According to DFT (LDA), calcium dihydride (CaH2) in Fm-3m has a bulk modulus K of 50 GPa.
According to DFT (PBEsol), tetragonal lithium metaborate (under biaxial strain of +1.5% in the (001) plane) has a bulk modulus K of 154 GPa.
At the SevenNet-0 (machine-learned potential) level, AgCuAl3 in P3m1 shows a bulk modulus K of 93 GPa.
At the DFT (PBEsol) level, In2GaN3 in P-3m1 (under biaxial strain of +1% in the (0001) plane) shows a bulk modulus K of 179 GPa.
At the DFT (PBEsol) level, PtK2 in Fm-3m shows a bulk modulus K of 17 GPa.
At the DFT (PBEsol) level, ZrNbCN in I4_1md shows a bulk modulus K of 282 GPa.
In the lab, Ca (Fm-3m) shows a bulk modulus of 17.2 GPa (fcc, 298 K, annealed). At the DFT (LDA) level, fcc Ca in Fm-3m shows a bulk modulus K of 19 GPa.
At the MACE-MPA-0 (machine-learned potential) level, FeAg3 in Pm-3m (remark: not the ground state) shows a bulk modulus K of 95 GPa.
Experimentally, BP (F-43m) has a bulk modulus of 169 GPa. According to DFT (PBEsol), zinc-blende boron monophosphide in F-43m has a bulk modulus K of 169 GPa.
In the lab, PbS (Fm-3m) at ambient pressure shows a bulk modulus of 62.2 GPa (300 K). According to DFT (PBEsol), galena (lead monosulfide) (at p = 1 GPa) has a bulk modulus K of 65 GPa.
At the DFT (PBEsol) level, CsCl-type IrAl (at p = 5 GPa) shows a bulk modulus K of 272 GPa.
According to DFT (r2SCAN), HfNbSi2 in R-3m has a bulk modulus K of 137 GPa.
According to DFT (PBEsol), HfTaNb2C4 in I-4m2 has a bulk modulus K of 309 GPa.
Measurements on Rb (Im-3m) find a bulk modulus of 2.61 GPa (isothermal, diamond anvil cell XRD). At the optB88-vdW level, elemental rubidium (Rb) in Im-3m shows a bulk modulus K of 7 GPa.
At the DFT (PBEsol) level, hafnium(IV) silicate (HfSiO4) in I4_1/amd shows a bulk modulus K of 235 GPa.
At the DFT (r2SCAN) level, HfTiGe2Si2 in F222 shows a bulk modulus K of 132 GPa.